Computed values

With r²SCAN, we obtain for NbZrSb (Pnma, orthorhombic) a nearest neighbours (Nb–Sb) of 2.79 Å and a nearest neighbours (Zr–Sb) of 2.93 Å.
Calculations on Ta₃CaS₆ (P6₃/mcm, hexagonal) with r²SCAN yield a nearest neighbours (Ta–S) of 2.47 Å and a nearest neighbours (Ca–S) of 2.80 Å.